First-principles data

Compound, Space group, System, Functional, Remark, Result, observed
Al5P2As3, "R3m, rhombohedral", "(11-20) facet, 7.9 Å film", r2SCAN meta-GGA, -, ionization potential (IP) 5.78 eV, -
Ti2CN, "Pmmn, orthorhombic", "(001) facet, 6.0 Å film", GGA-PBEsol, -, mean NN distance 2.009 Å; distance between the top and bottom atomic planes of the slab 4.500 Å; shortest nearest-neighbor distance 1.975 Å, -
Ti3Sr2BaO9, "P-3m1, trigonal", "neutral missing O atom (site 1 of 2), 30-atom cell, from the pure elements", r2SCAN meta-GGA, -, formation energy E_f 5.82 eV, -
theta-Al2O3, -, "(100) facet, 22.9 Å film", AM05, -, ionization potential (IP) 6.71 eV, -
Sb2Te3, "R-3m, rhombohedral", "freestanding sheet, 2 layers", PBE+D3(BJ), -, cleaving energy 0.48 J m⁻², -
TiO2(B), -, "N substituting for O (site 3 of 4), 6.25% N", GGA-PBE, -, "a 12.27 Å; b 3.754 Å; cell length c 6.671 Å; ⟨d_NN⟩ (dopant site, 2-fold coordination) 1.884 Å; ΔV/V (per-atom volumes) 0.858 %", -
CdZn4S4Se, R3m, "(11-20) surface, 5.9 Å film", GGA-PBE, -, electron affinity 3.81 eV, -
HfSiC2, "R3m, rhombohedral", "As substituting for C (next to 1 Hf and 3 Si), 1 in 14", r2SCAN+rVV10, doubtful: it includes the strain energy of another functional's geometry, substitution energy E_sub -0.27 eV, -
NbMoN2, P-3m1, "Mn substituting for Mo, 1 in 8", GGA-PBE, -, DOS within ~0.4 eV of E_F 0.361 states/eV per atom; spin polarization around the Fermi energy 10.33 %; total spin magnetic moment of the cell 4.205 μ_B; largest local magnetic moment (spin contribution) 4.022 μ_B, -
GaLiS2, "I-42d, tetragonal", "(110) facet, 6.0 Å film", GGA-PBE, -, electron affinity 3.47 eV, -
Al2PAs, "R3m, rhombohedral", "(11-20) facet, 9.9 Å film", DFT-LDA, -, ionization potential (IP) 5.66 eV, -
Nb2SC MAX phase, "P6_3/mmc, hexagonal", -, GGA-PBEsol, -, DOS within ~0.4 eV of E_F 0.438 states/eV per atom, -
Ga3AsSb2, "Imm2, orthorhombic", "(010) facet, 12.7 Å film", GGA-PBE, -, ionization potential (IP) 4.56 eV, -
chalcopyrite CdSnAs2, I-42d, "Al substituting for Cd, 12.5% Al", GGA-PBEsol, -, calculated E_gap (HOMO-LUMO) 0.000 eV, -
Cd2Zn2TeSe3, Fmm2, -, Stillinger-Weber (force field), -, K_0 60 GPa, -
Li2AgAu5, C222, -, GGA-PBE, -, average volume per atom 17.0 Å³ per atom, -
GaAlY2O6, "R-3, rhombohedral", -, PW91, -, calculated VBM–CBM gap 4.59 eV, -
Sn2S3Se, "P3m1, trigonal", "neutral missing Se atom, 24-atom cell, from the pure elements", DFT-LDA, -, formation energy E_f 1.44 eV, -
rock-salt AgCl, "Fm-3m, cubic", "(110) facet, 15.4 Å film", GGA-PBEsol, -, electron affinity 4.71 eV, AgCl (Fm-3m): electron affinity = 3 eV
MgGeN2, "P3m1, trigonal", "(11-20) facet, 6.5 Å film", HSE06@PBE, -, ionization potential (IP) 5.99 eV, -
hexagonal TaB2, -, "Nb substituting for Ta, 25% Nb", DFT-LDA, -, DOS within ~0.4 eV of E_F 0.309 states/eV per atom, -
Ga-I, -, "(010) facet, 11.6 Å film", DFT-LDA, -, electron work function 4.49 eV, Ga (Cmce): work function = 4.1 eV
AlIn2P2Sb, "Imm2, orthorhombic", "(100) facet, 8.4 Å film", HSE06@PBE, -, calculated VBM–CBM gap 1.59 eV, -
CsTlClBr, P4mm, "Cd substituting for Tl, 1 in 8", GGA-PBE, doubtful, substitution energy E_sub 1.43 eV, -